diffusion of Al within the plane of the Σ3 (111)/[1-10] symmetric tilt GB of FCC Cu was studied in DFT-PBEsol (remark: the same calculation in r2SCAN missed its lab check), where its energy of substitutional Al above the most favourable Al configuration there equals 0.00 eV and its substitutional aluminum–copper vacancy pair energy relative to the most stable aluminum state there equals 1.20 eV.